Q: What does SevenNet-0 (machine-learned potential) give for Pd5In2Cu (I4/mmm)?
A: The formation energy is -0.4 eV/atom.